Q: What does r2SCAN with HSE06 band edges give for N on O's site in Cd2BeO3 (space group Cmc21) (site 8b at 0.14 0.19 0.55, in the growth that favours it most)?
A: The E_form (E_F at midgap) is 3.31 eV.

Task: estimate the r2SCAN+rVV10 with HSE06 band edges result for a Cr_W center in Se4Te2W3 (space group P-6m2, #187) (site 1a at 0 0 0, in the growth that favours it most) (remark: further charges may be stable).
Answer: E_form (E_F at midgap) 0.97 eV

Q: What does r2SCAN+rVV10 with HSE06 band edges give for an Al_Si center in Ag2MgSiTe4 (space group I-42m, #121) (in the growth that favours it most)?
A: The E_form (E_F at midgap) is 0.01 eV.

Task: estimate the r2SCAN+rVV10 with HSE06 band edges result for a Se_i center in CdMgSe2 (space group P-4m2, #115) (in the growth that favours it most).
Answer: E_form (E_F at midgap) 1.49 eV